| Compound | Case | Method | Mean length of the In atom's bonds to the host (in the ninth atomic layer) [Å] |
|---|---|---|---|
| clean Si(001)-(2×1) surface | neutral In atom on Si's site, periodic surface cell, 2.36 nm² | r2SCAN+rVV10 | 2.53 |